Computed values

LiB$_{3}$O$_{5}$(210)/BiO$_{2}$(100) stack
functional: r²SCAN+rVV10 with HSE06 band edges
VBM of LiB$_{3}$O$_{5}$ relative to BiO$_{2}$: -0.85 eV
CBM of LiB$_{3}$O$_{5}$ relative to BiO$_{2}$: 5.26 eV

GaAs(110)/Bi$_{2}$Al$_{4}$O$_{9}$(010) stack
functional: r²SCAN+rVV10 with HSE06 band edges
VBM of GaAs relative to Bi$_{2}$Al$_{4}$O$_{9}$: 2.59 eV
CBM of GaAs relative to Bi$_{2}$Al$_{4}$O$_{9}$: 0.04 eV

Fm-3m BaO(100) on I-42d AgGaTe2(103)
functional: r²SCAN+rVV10 with HSE06 band edges
VBM of BaO relative to AgGaTe$_{2}$: -0.65 eV
CBM of BaO relative to AgGaTe$_{2}$: 1.52 eV

Ga$_{2}$AsP(001) [zincblende (100)]/In$_{2}$S$_{3}$(001) stack
functional: r²SCAN+rVV10 with HSE06 band edges
VBM of Ga$_{2}$AsP relative to In$_{2}$S$_{3}$: 0.73 eV
CBM of Ga$_{2}$AsP relative to In$_{2}$S$_{3}$: 0.55 eV